DFT results

orthorhombic CaLaCr₂O₆ (Pmn2₁); r²SCAN+U; electron DOS mass m_de 4.6 m_0; N_c at room temperature 2.5e+20 cm⁻³; energy distance to the next-lowest conduction band with the same spin orientation 0.00 eV; effective hole mass 8.5 m_0; m_dh* 11 m_0; effective density of states at the valence band edge at room temperature 8.6e+20 cm⁻³
monoclinic Tl₃(HSeO₄)(SeO₄) (Cm); DFT-r2SCAN; electron DOS mass m_de 2.5 m_0; N_c at room temperature 9.7e+19 cm⁻³; gap to the next-higher conduction band 0.30 eV; effective hole mass 2.8 m_0; m_dh* 7.8 m_0; effective density of states at the valence band edge at room temperature 5.5e+20 cm⁻³
monoclinic C₉H₁₂N₄O (P2₁); r²SCAN+rVV10; electron DOS mass m_de 11 m_0; N_c at room temperature 8.9e+20 cm⁻³; gap to the next-higher conduction band 0.00 eV; effective hole mass 4.2 m_0; m_dh* 12 m_0; effective density of states at the valence band edge at room temperature 1e+21 cm⁻³
K4CdPu3O12 (Im-3m); DFT-r2SCAN; electron DOS mass m_de 8.8 m_0; N_c at room temperature 6.6e+20 cm⁻³; energy distance to the next-lowest conduction band with the same spin orientation 0.00 eV; energy separation to the opposite-spin conduction band minimum 1.07 eV; effective hole mass 1.3 m_0; m_dh* 1.2 m_0
BaZrO3 (R-3); DFT-r2SCAN; electron DOS mass m_de 0.67 m_0; N_c at room temperature 1.4e+19 cm⁻³; gap to the next-higher conduction band 0.59 eV; effective hole mass 4.7 m_0; m_dh* 13 m_0; effective density of states at the valence band edge at room temperature 1.2e+21 cm⁻³
orthorhombic Sr₂CaP₂ (Cmc2₁); r²SCAN+rVV10; electron DOS mass m_de 0.52 m_0; N_c at room temperature 9.4e+18 cm⁻³; gap to the next-higher conduction band 0.73 eV; effective hole mass 0.71 m_0; m_dh* 1.1 m_0; effective density of states at the valence band edge at room temperature 2.8e+19 cm⁻³
monoclinic Ca₂(BO₃)Cl (P2₁/c); DFT-r2SCAN; electron DOS mass m_de 0.51 m_0; N_c at room temperature 9e+18 cm⁻³; gap to the next-higher conduction band 0.33 eV; effective hole mass 5.6 m_0; m_dh* 6.0 m_0; effective density of states at the valence band edge at room temperature 3.7e+20 cm⁻³
KNa2IrO4 (I-4); DFT-r2SCAN; electron DOS mass m_de 0.96 m_0; N_c at room temperature 2.4e+19 cm⁻³; energy distance to the next-lowest conduction band with the same spin orientation 4.40 eV; energy separation to the opposite-spin conduction band minimum 0.47 eV; effective hole mass 13 m_0; m_dh* 11 m_0
Rb2KU2O7 (Cmcm); r²SCAN+U; electron DOS mass m_de 32 m_0; N_c at room temperature 4.5e+21 cm⁻³; energy distance to the next-lowest conduction band with the same spin orientation 0.00 eV; energy separation to the opposite-spin conduction band minimum 0.04 eV; m_dh* 29 m_0; effective density of states at the valence band edge at room temperature 4e+21 cm⁻³
SrAu2F8 (I422); DFT-r2SCAN; electron DOS mass m_de 5.8 m_0; N_c at room temperature 3.5e+20 cm⁻³; gap to the next-higher conduction band 0.12 eV; effective hole mass 4.1 m_0; m_dh* 6.6 m_0; effective density of states at the valence band edge at room temperature 4.3e+20 cm⁻³
cubic Mg₆VO₈ (Fm3̄m); r²SCAN+U; electron DOS mass m_de 2.4 m_0; N_c at room temperature 9.4e+19 cm⁻³; energy distance to the next-lowest conduction band with the same spin orientation 0.07 eV; energy separation to the opposite-spin conduction band minimum 0.70 eV; effective hole mass 5.3 m_0; m_dh* 3.2 m_0
C19H14N2O3 (P-1); r²SCAN+rVV10; electron DOS mass m_de 8.5 m_0; N_c at room temperature 6.2e+20 cm⁻³; gap to the next-higher conduction band 0.02 eV; effective hole mass 13 m_0; m_dh* 9.1 m_0; effective density of states at the valence band edge at room temperature 6.9e+20 cm⁻³
monoclinic Hf₂ON₂ (C2/m); DFT-r2SCAN; electron DOS mass m_de 1.1 m_0; N_c at room temperature 2.7e+19 cm⁻³; gap to the next-higher conduction band 0.80 eV; effective hole mass 1.1 m_0; m_dh* 2.6 m_0; effective density of states at the valence band edge at room temperature 1.1e+20 cm⁻³
hexagonal K₃Mo₂Cl₉ (P6₃/m); r²SCAN+U+rVV10; electron DOS mass m_de 5.0 m_0; N_c at room temperature 2.8e+20 cm⁻³; energy distance to the next-lowest conduction band with the same spin orientation 0.00 eV; effective hole mass 7.1 m_0; m_dh* 12 m_0; effective density of states at the valence band edge at room temperature 1.1e+21 cm⁻³
trigonal BaAcPuO₆ (P3̄1c); DFT-r2SCAN; electron DOS mass m_de 9.0 m_0; N_c at room temperature 6.8e+20 cm⁻³; energy distance to the next-lowest conduction band with the same spin orientation 0.00 eV; energy separation to the opposite-spin conduction band minimum 0.15 eV; effective hole mass 3.0 m_0; m_dh* 4.6 m_0
orthorhombic La₃AlS₆ (Cmc2₁); r²SCAN+rVV10; electron DOS mass m_de 1.8 m_0; N_c at room temperature 6e+19 cm⁻³; gap to the next-higher conduction band 0.45 eV; effective hole mass 1.3 m_0; m_dh* 2.0 m_0; effective density of states at the valence band edge at room temperature 7e+19 cm⁻³
cubic Fr₂NaCeI₆ (Fm3̄m); r²SCAN+U; electron DOS mass m_de 15 m_0; N_c at room temperature 1.4e+21 cm⁻³; energy distance to the next-lowest conduction band with the same spin orientation 0.00 eV; energy separation to the opposite-spin conduction band minimum 0.91 eV; m_dh* 19 m_0; effective density of states at the valence band edge at room temperature 2e+21 cm⁻³
tetragonal CsKEu₂Sb₂ (P4mm); r²SCAN+rVV10; electron DOS mass m_de 0.43 m_0; N_c at room temperature 7.2e+18 cm⁻³; energy distance to the next-lowest conduction band with the same spin orientation 0.40 eV; energy separation to the opposite-spin conduction band minimum 0.54 eV; m_dh* 37 m_0; effective density of states at the valence band edge at room temperature 5.6e+21 cm⁻³
tetragonal Ba₄SnF₁₀ (I4/m); DFT-r2SCAN; electron DOS mass m_de 2.1 m_0; N_c at room temperature 7.5e+19 cm⁻³; gap to the next-higher conduction band 0.27 eV; effective hole mass 7.1 m_0; m_dh* 13 m_0; effective density of states at the valence band edge at room temperature 1.2e+21 cm⁻³
orthorhombic CsFeO₄ (Pnma); r²SCAN+U; electron DOS mass m_de 9.8 m_0; N_c at room temperature 7.7e+20 cm⁻³; energy distance to the next-lowest conduction band with the same spin orientation 0.00 eV; energy separation to the opposite-spin conduction band minimum 0.75 eV; effective hole mass 15 m_0; m_dh* 13 m_0
monoclinic Ba₆Rh₂PBr₃ (C2/m); r²SCAN+rVV10; electron DOS mass m_de 1.7 m_0; N_c at room temperature 5.6e+19 cm⁻³; gap to the next-higher conduction band 0.43 eV; effective hole mass 3.0 m_0; m_dh* 4.3 m_0; effective density of states at the valence band edge at room temperature 2.2e+20 cm⁻³
trigonal Ba₂(BO₃)Br (P3̄m1); DFT-r2SCAN; electron DOS mass m_de 0.53 m_0; N_c at room temperature 9.8e+18 cm⁻³; gap to the next-higher conduction band 0.93 eV; effective hole mass 1.9 m_0; m_dh* 2.8 m_0; effective density of states at the valence band edge at room temperature 1.2e+20 cm⁻³
monoclinic TaO₂F (Cc); DFT-r2SCAN; electron DOS mass m_de 1.9 m_0; N_c at room temperature 6.4e+19 cm⁻³; gap to the next-higher conduction band 0.08 eV; effective hole mass 2.0 m_0; m_dh* 7.4 m_0; effective density of states at the valence band edge at room temperature 5e+20 cm⁻³
cubic LaPtSb (F4̄3m); r²SCAN+rVV10; electron DOS mass m_de 0.042 m_0; N_c at room temperature 2.2e+17 cm⁻³; gap to the next-higher conduction band 0.82 eV; effective hole mass 0.26 m_0; m_dh* 0.76 m_0; effective density of states at the valence band edge at room temperature 1.7e+19 cm⁻³